First-principles data

r2SCAN+rVV10 run on orthorhombic Ba2PtSb3 [Fmmm] finished: unscreened plasma frequency = 2.65 eV, square root of the mean-square Fermi velocity = 4.41 ×10⁵ m/s, interconnect figure of merit ρλ = 35.1 ×10⁻¹⁶ Ω m², lowest free-carrier plasma energy = 1.19 eV, Drude plasma energy (maximum over directions) = 3.86 eV, resistivity–mean free path product along the best axis = 19.4 ×10⁻¹⁶ Ω m²
r2SCAN run on rhombohedral YNbC2 [R-3m] finished: stiffness matrix element C11 = 408 GPa, stiffness matrix element C12 = 101 GPa, stiffness matrix element C13 = 115 GPa, stiffness matrix element C33 = 422 GPa, stiffness matrix element C44 = 160 GPa, stiffness matrix element C14 = 18.5 GPa
r2SCAN+U+rVV10 run on MnP5O15 [P21/m] finished: calculated direct gap E_g^dir = 0.86 eV
r2SCAN run on RhIrGa2 [P4/mmm] finished: unscreened Drude plasma energy = 5.21 eV, lowest plasmon energy = 19.78 eV, solar-weighted absorptance of an optically thick sample = 46 %, fraction of daylight transmitted by a 10-nm-thick film = 27 %, hyperbolic bandwidth = 0.00 eV, average imaginary part of the interband relative permittivity (800–2500 nm) = 21
r2SCAN run on cubic ZrCo2Zn20 [Fd-3m] (remark: metallic, and in good metals electrons carry most of the heat) finished: Pugh ratio (K/G) = 1.72, longitudinal sound velocity = 5.12 km/s, v_t = 2.93 km/s, average sound velocity = 3.25 km/s, Debye temperature (Θ_D) = 402 K, κ_ph,min = 1.1 W m-1 K-1 [observed: Debye temperature = 324 K (single crystal, calorimetric)]
r2SCAN run on Fr2TaF7 [C2/c] finished: calculated bandgap energy = 6.12 eV
r2SCAN+rVV10 run on monoclinic Na2PbPuSe4 [P2/m] finished: closest Pu–Se contact distance = 2.80 angstrom, closest Na–Se contact distance = 2.95 angstrom, closest Pb–Se contact distance = 3.02 angstrom
r2SCAN run on tetragonal La6Co13In [I4/mcm] finished: calculated bandgap energy = 0.00 eV
r2SCAN run on trigonal Ba3ScRu2O9 [P-3m1] finished: DOS at E_F = 0.18 per eV per atom
r2SCAN run on orthorhombic Cu3Au [Pmmn] finished: small-sphere absorption in water over the 400–700 nm range = 24 μm²/μm³, small-sphere absorption in water over the 700–1350 nm range = 3.3 μm²/μm³
r2SCAN+rVV10 run on monoclinic Rb2CeP2S7 [C2] finished: energy above the convex hull = 9 meV per atom, cohesive energy = 4.11 eV per atom, crystal density = 2.97 g/cm3
r2SCAN run on tetragonal CrNi9In2 [P4/mmm] finished: formation energy from the elements = -0.02 eV per atom
r2SCAN+U run on tetragonal Zn3MnO4 [I-42m] finished: cell volume per atom = 12.2 Å3/atom
r2SCAN run on Mg2RhCu3 [R-3m] finished: hyperbolic bandwidth = 0.00 eV, average imaginary part of the interband relative permittivity (800–2500 nm) = 36
r2SCAN shifted to the HSE06 gap run on monoclinic NiRuS4 [P2_1/c] finished: calculated absorption threshold measured from the band-gap energy = 0.44 eV, photon energy hν at the 10 per micron onset of direct absorption = 2.38 eV, direct absorption coefficient at 589 nm = 1.3 per μm, theoretical maximum power conversion efficiency of a 0.5 μm thick solar cell from direct absorption = 18.7 %
r2SCAN run on rhombohedral Y2Mg3Zn3 [R3m] finished: modulus of rigidity = 36.9 GPa, elastic modulus = 91.3 GPa, transverse contraction ratio = 0.24, crystal density = 4.49 g/cm3, bulk modulus = 57.6 GPa, A^U = 0.56 [observed: Y2Mg3Zn3 (W phase, Fm-3m): Young's modulus = 56 GPa (phase within cast Mg-Zn-Y-Mn alloy, 5 mN load, nanoindentation)]